[GGA-PBEsol] cubic perovskite PbSnO3 in Pm-3m, at 4 GPa, started as Pm-3m: cell parameter a = 4.038 Å, ρ = 9.428 g/cm^3, average distance from each atom to its closest neighbor = 2.186 Å, shortest interatomic distance involving Pb = 2.856 Å; vs measured: PbSnO3 (phase not stated) at ambient pressure: density = 8.1 g/cm³
[GGA-PBE] AlCu in C2/m: cell parameter a = 8.808 Å, unit-cell parameter b = 2.961 Å, unit-cell edge length c = 4.336 Å, ρ = 5.462 g/cm^3, average distance from each atom to its closest neighbor = 2.570 Å, conventional unit-cell parameter β = 103.2 degrees; vs measured: AlCu (η, C2/m): density = 5.31 g/cm³
[LDA] AuCuSn₂ in R3̄, (0001)-plane biaxial strain: -1%: cell parameter a = 7.191 Å, unit-cell edge length c = 15.84 Å, ρ = 10.49 g/cm^3, average distance from each atom to its closest neighbor = 2.611 Å, shortest Sn nearest-neighbour distance = 2.603 Å, maximum distance from Sn to its first-shell neighbors = 2.871 Å
[GGA-PBE] Al₄P₂AsSb in P4̄2m: cell parameter a = 5.738 Å, unit-cell edge length c = 5.747 Å, ρ = 3.217 g/cm^3, average distance from each atom to its closest neighbor = 2.458 Å, shortest Al nearest-neighbour distance = 2.427 Å, maximum distance from Al to its first-shell neighbors = 2.606 Å
[GGA-PBE] InGaP₂ in P3m1: cell parameter a = 4.042 Å, unit-cell edge length c = 6.677 Å, ρ = 4.332 g/cm^3, average distance from each atom to its closest neighbor = 2.437 Å
[GGA-PBE] Ti₂NbMoN₄ in P3m1, uniaxial strain ∥ [11̄00]: +1%: cell parameter a = 2.917 Å, unit-cell edge length c = 11.17 Å, ρ = 6.921 g/cm^3, average distance from each atom to its closest neighbor = 2.153 Å, shortest Mo nearest-neighbour distance = 2.150 Å, maximum distance from Mo to its first-shell neighbors = 2.173 Å
[GGA-PBE] BaLaGaO₄ in I4mm: cell parameter a = 3.971 Å, unit-cell edge length c = 13.00 Å, ρ = 6.642 g/cm^3, average distance from each atom to its closest neighbor = 2.182 Å, shortest O nearest-neighbour distance = 1.989 Å
[rev-vdW-DF2] Sn₃Se₄Te₂ in P3̄m1: cell parameter a = 3.941 Å, unit-cell edge length c = 18.77 Å, ρ = 6.097 g/cm^3, average distance from each atom to its closest neighbor = 2.828 Å